Simulation summary

We ran r²SCAN on Cd3FeC4O12 (P-1) and found that its max. atomic spin moment m_s is 3.670 Bohr magnetons.
When Li2MnO2F (Cc) is calculated with GGA-PBE, the max. atomic spin moment m_s is 3.568 Bohr magnetons.
When an ultrathin sheet of vanadium(IV) sulfide (VS2) (same cell size and shape as NbS2) is calculated with r²SCAN, the max. atomic spin moment m_s is 1.026 Bohr magnetons.
We ran rev-vdW-DF2 on WVSeTe3 (P3m1) (same cell size and shape as WMoSeTe3) and found that its max. atomic spin moment m_s is 0.796 Bohr magnetons.
When Sb2FeAlO6 (C2/m) is calculated with PW91 (remark: doubtful), the max. atomic spin moment m_s is 3.273 Bohr magnetons.
When CrPdCuAs (I41/amd) is calculated with GGA-PBE, the max. atomic spin moment m_s is 2.840 Bohr magnetons.
When Cd2MnO4 (Fmmm) (at 7.5 GPa) is calculated with HSE, the max. atomic spin moment m_s is 2.808 Bohr magnetons.
When Fe2Co3Au3 (P-4m2) (same cell size and shape as Fe2Co3Cu3) is calculated with RPBE, the max. atomic spin moment m_s is 2.688 Bohr magnetons.
We ran GGA-PBE on V2Mo3Ge2Si (Ibam) and found that its max. atomic spin moment m_s is 0.000 Bohr magnetons.
In experiments on unstrained K2NiF4 (K2NiF4 type, I4/mmm), the ordered moment is 2 μB (for Ni). When dipotassium nickel tetrafluoride (K2NiF4) (I4/mmm) (under biaxial strain of +2.4% in the (001) plane) is calculated with GGA-PBEsol, the max. atomic spin moment m_s is 1.710 Bohr magnetons, the ΔE vs. the undeformed cell is 5.123 meV atom⁻¹ and the mean in-plane normal stress in the tension-positive convention is 2.424 GPa.
We ran PBE+U on RbZnCoF6 (Imma) and found that its max. atomic spin moment m_s is 3.250 Bohr magnetons.
When NaMn3O2F6 (P21/c) is calculated with PBE+U, the max. atomic spin moment m_s is 4.040 Bohr magnetons.